Computed values

non-crystalline InGaZnO₄, O atom (bonded to 2 Ga and 1 Zn; 3.72 Å from the defect) at interstitial H (charge -1; as a hydroxyl; nearest metals Ga at 2.5 Å, In at 2.6 Å, Zn at 2.8 Å, Zn at 2.9 Å and In at 3.1 Å); r2SCAN (remark: such values missed their lab check; a learned potential made the glass; it may ionize in a larger cell; metals trap two of the electrons, and in HSE06 such forms are almost never as stable as charge +1); ¹⁷O quadrupole coupling C_Q (eQV_zz/h) 4.63 MHz; asymmetry parameter η of the electric field gradient tensor 0.84